DFT results

When niobium-doped MoTe₂ with a dopant concentration of 10^20.5 cm⁻³, annealed at 475 °C after growth at 800 °C, an anion share of 1 and a hydrogen partial pressure of 10^−1.5 bar is calculated with VASP (PBEsol), the log10 of the holes per cm³ is 20.50, the acceptor level is 0.0592 eV, the log10 of the solubility per cm³ is 20.73 and the supersaturation is -0.0959 eV.

We ran r²SCAN+rVV10 on the (0001) surface of TiLiON (space group P3̄m1) and found that its semilocal ionisation energy is 4.96 eV and its semilocal electron affinity is 3.64 eV.

We ran r2SCAN on H|Ge1Si1|H at +0.3% strain with 6×10¹² holes per cm² and found that its Stark shift of the gap is 21 meV.

We ran DD-r²SCANH with spin-orbit coupling on SrBeSi2N4 (space group P-62c) and found that its excess of the least direct gap over the band gap by DD-r2SCANH is 0.00 eV.